First-principles data

Task: estimate the r2SCAN meta-GGA result for NaLiBa2H6 (Fm-3m).
Answer: hydrogenic acceptor ionization energy E_A 29.82 meV, effective Bohr radius of a hydrogenic acceptor 13.1 angstrom, hydrogenic donor binding energy 22.01 meV, effective Bohr radius of a hydrogenic donor 17.8 angstrom and effective static dielectric constant seen by a point charge 18.3

Q: What does r2SCAN meta-GGA give for cubic perovskite rubidium magnesium hydride?
A: The hydrogenic acceptor ionization energy E_A is 191.19 meV, the effective Bohr radius of a hydrogenic acceptor is 4.2 angstrom, the hydrogenic donor binding energy is 76.01 meV, the effective Bohr radius of a hydrogenic donor is 10.6 angstrom and the effective static dielectric constant seen by a point charge is 8.9.